Calculated properties

Compound & Case & Theory & Remark & Result \\
\hline
α-cristobalite SiO2(101) with 4.9 single silanols per nm² & band of the bend of SiH bonded to two N and O (the higher in wavenumber of 2 such; one mode per cell) at the reacting site after the step O-SiMe3* + SiH(NMe2)3 → O-SiH(NMe2)2* + SiMe3(NMe2) (earlier: SiMe3(NMe2) binds at O-H and loses NMe2 as HNMe2), 1.6 nm² cell & GGA-PBEsol & such values missed their lab check in r2SCAN+rVV10; the product may have lower forms & harmonic normal-mode frequency 837 cm⁻¹ \\
β-Si3N4(0001) with 6.0 NH2 and 6.0 NH per nm² & band of the scissor of NH2 bonded to Hf and Si (3 modes per cell) at the reacting site before the step N-H* + N-HfCl3* → (N)2HfCl2* + HCl (earlier: HfCl4 binds at N-H and loses Cl as HCl), 1.5 nm² cell & rev-vdW-DF2 & such values missed their lab check in r2SCAN+rVV10 & intensity-weighted ⟨ν̃_harm⟩ 1518 cm⁻¹ \\
otherwise H-terminated Si(110) & band of the Si-H stretch of SiH3 bonded to Si (one mode per cell) at the reacting site after the step Si2H6(g) → SiH3* + SiH3* (at two bonded surface atoms (bare Si and bare Ge)), in-plane cell area of 1.3 nm² & rev-vdW-DF2 & the product may have lower forms & harmonic normal-mode frequency 2175 cm⁻¹ \\